DFT results

At the rMS-RPBEl level, Sn6Se5Te (P-3m1, no. 164) (remark: doubtful: it includes the strain energy of another functional's geometry) shows an enthalpy of formation of -0.32 eV/atom. According to DFT (PBEsol), TlAu2PO4 (I-42m) has an enthalpy of formation of -0.93 eV/atom. At the r2SCAN meta-GGA level, NiCu3 (Pmm2, no. 25) shows an enthalpy of formation of 0.04 eV/atom. According to PET-OMat-S (machine-learned potential), Hf3Co4Ge4 (Immm, no. 71) has an enthalpy of formation of -0.60 eV/atom. At the OFR2 level, HfZr2Pt2NiAl3 (Ima2, no. 46) (remark: doubtful: it includes the strain energy of another functional's geometry) shows an enthalpy of formation of -0.95 eV/atom. According to TM, KZrTe2 (R3m) has an enthalpy of formation of -1.03 eV/atom. At the DFT (PBEsol) level, Y2O (P-3m1, no. 164) shows an enthalpy of formation of -1.93 eV/atom. According to DFT (PBEsol), ScAl2Ga2N5 (I-4m2, no. 119) has an enthalpy of formation of -1.15 eV/atom. At the MACE-MPA-0 (machine-learned potential) level, CdZnSnO4 (P2/m, no. 10) shows an enthalpy of formation of -1.53 eV/atom. At the r2SCAN meta-GGA level, C5H8BrIN2OSe (P-1, no. 2) (remark: doubtful: it includes the strain energy of another functional's geometry) shows an enthalpy of formation of -0.30 eV/atom. According to DFT (PBEsol), CaCu3Si2 (P6/mmm, no. 191) has an enthalpy of formation of -0.26 eV/atom. According to WC, HfCu2 (I4/mmm, no. 139) has an enthalpy of formation of -0.13 eV/atom. According to r2SCAN+D3(BJ), SbGaS2Se (Cmc21, no. 36) has an enthalpy of formation of -0.54 eV/atom. At the DFT (PBEsol) level, CsLaTa2O6 (Fm-3m, no. 225) shows an enthalpy of formation of -2.75 eV/atom. According to DFT-LDA, IrAgNi2Al4 (I4mm) has an enthalpy of formation of -0.56 eV/atom. At the HSE06 hybrid DFT level, MoB4 (Immm, no. 71) shows an enthalpy of formation of -0.19 eV/atom. According to rev-vdW-DF2, Pd3WSSe4 (P3m1, no. 156) has an enthalpy of formation of 0.00 eV/atom. According to PET-OMat-S (machine-learned potential), ZrHfN2 (P3m1, no. 156) has an enthalpy of formation of -1.82 eV/atom. According to DFT (PBEsol), FeCoO4 (Imm2, no. 44) has an enthalpy of formation of -1.19 eV/atom. At the DFT (PBEsol) level, Ge6SSeTe4 (Cm) shows an enthalpy of formation of -0.03 eV/atom. According to MACE-MPA-0 (machine-learned potential), TiMo4Cu (F-43m, no. 216) has an enthalpy of formation of 0.35 eV/atom. At the DFT-LDA level, NbWSe4 (Pm, no. 6) (remark: doubtful: it includes the strain energy of another functional's geometry) shows an enthalpy of formation of -0.74 eV/atom. At the DFT (PBEsol) level, Au2CdSiSe4 (I-42m) shows an enthalpy of formation of -0.19 eV/atom. According to DFT (PBEsol), Sn3Sb2Se3Te3 (C2/m, no. 12) has an enthalpy of formation of -0.22 eV/atom. According to r2SCAN+rVV10, VW3Se8 (Imm2) (remark: doubtful: it includes the strain energy of another functional's geometry) has an enthalpy of formation of -0.64 eV/atom. At the DFT-LDA level, BaSrGa4 (P2/m, no. 10) (remark: doubtful: it includes the strain energy of another functional's geometry) shows an enthalpy of formation of -0.56 eV/atom. At the PBEsol+SOC level, CaLaSe2 (P4/mmm, no. 123) shows an enthalpy of formation of -2.00 eV/atom. According to DFT (PBEsol), MgPb2Sn2Te5 (R3m) has an enthalpy of formation of -0.42 eV/atom. At the RPA@r2SCAN level, SbAl3N2P2 (P3m1) shows an enthalpy of formation of -0.49 eV/atom. According to DFT (PBEsol), CsCl3 (R-3m, no. 166) has an enthalpy of formation of -1.10 eV/atom. At the PET-OMat-S (machine-learned potential) level, ZrNbPt12Sb2 (I4/mmm, no. 139) shows an enthalpy of formation of -0.48 eV/atom. At the r2SCAN-L level, Sc4GaC2Pb (P-6m2) shows an enthalpy of formation of -0.69 eV/atom.